With PET-MAD-S 1.6 (machine-learned potential), we obtain for monoclinic Cd2HgZn2S5 in Cm, monoclinic a lowest optical phonon at the zone centre (negative if imaginary) of 24.32 cm⁻¹.
With PBEsol, we obtain for rhombohedral BaSrHf2O6 in R3m, rhombohedral a lowest optical phonon at the zone centre (negative if imaginary) of -129.5 cm⁻¹, a mean electronic relative permittivity of 4.578, a long-wavelength refractive index (mean over directions) of 2.140 and a birefringence (extraordinary less ordinary index) of 0.000.
With MACE-MPA-0 (machine-learned potential), we obtain for cubic PbHfO3 in Pm-3m, cubic (on the lattice of PbRuO3) a lowest optical phonon at the zone centre (negative if imaginary) of -99.48 cm⁻¹.
With LDA, we obtain for trigonal Hg3S2Se in P3m1, trigonal a lowest optical phonon at the zone centre (negative if imaginary) of 20.36 cm⁻¹.
With PET-MAD-S 1.6 (machine-learned potential), we obtain for TiNb2TaSi4 in Pmm2 a lowest optical phonon at the zone centre (negative if imaginary) of -85.00 cm⁻¹.
Calculations on rhombohedral Bi2AlFeO6 in R3, rhombohedral with SevenNet-l3i5 (machine-learned potential) yield a lowest optical phonon at the zone centre (negative if imaginary) of 81.84 cm⁻¹.
With LDA, we obtain for cubic CeRu4P12 in Im-3, cubic (at 4 GPa) a lowest optical phonon at the zone centre (negative if imaginary) of 92.34 cm⁻¹.
With PBE, we obtain for ScAlP2 in P3m1 (at 2 GPa) a lowest optical phonon at the zone centre (negative if imaginary) of 67.76 cm⁻¹, a mean electronic relative permittivity of 8.829 and a long-wavelength refractive index (mean over directions) of 2.971.
With PBEsol+SOC, we obtain for MgHgBi in F-43m a lowest optical phonon at the zone centre (negative if imaginary) of 83.38 cm⁻¹.
Calculations on monoclinic GeSi3 in P2_1/m, monoclinic (at 4.5 GPa) with PET-OMat-S (machine-learned potential) yield a lowest optical phonon at the zone centre (negative if imaginary) of 63.57 cm⁻¹.
Calculations on trigonal RhNi2Fe3 in P3m1, trigonal with PET-OMat-S (machine-learned potential) yield a lowest optical phonon at the zone centre (negative if imaginary) of 130.2 cm⁻¹.
With PBE, we obtain for hexagonal LiZnB2 in P-6m2, hexagonal a lowest optical phonon at the zone centre (negative if imaginary) of -150.6 cm⁻¹.
With PET-MAD-S 1.6 (machine-learned potential), we obtain for tetragonal Ba2Hf2N3F3 in P4mm, tetragonal (remark: doubtful: it relaxed to a cell whose proportions differ from the given one's by over 8%) a lowest optical phonon at the zone centre (negative if imaginary) of 58.85 cm⁻¹.
With PET-OMAD-S (machine-learned potential), we obtain for rhombohedral Cd4Rh2HgSi in R3m, rhombohedral a lowest optical phonon at the zone centre (negative if imaginary) of 40.34 cm⁻¹.
Calculations on InAlPAs in P3m1 (-2.4% biaxial strain in the (0001) plane, other dimensions held) with PBE yield a lowest optical phonon at the zone centre (negative if imaginary) of 60.07 cm⁻¹.
With PBE, we obtain for BTaC2 in R3m a lowest optical phonon at the zone centre (negative if imaginary) of 158.5 cm⁻¹.